According to WC, the (100) face of Co1 In5 (I4/mcm) (10.4-Å-thick slab) has an electron work function of 3.88 eV.